{"formula": "H/Cu(100) with 1.0 H atoms nm⁻² adsorbed on the originally clean surface", "case": "in-plane supercell area: 1.01 nm2", "xc": "r2SCAN+rVV10", "remark": "from a provisional projection", "initial mean ICOHP of intact Cu–Cu backbonds, surface Cu later bonded to 1 added H [eV]": -0.91, "mean ICOHP of the intact Cu–Cu back bonds after modification, for surface Cu bonded to 1 added H [eV]": -0.84}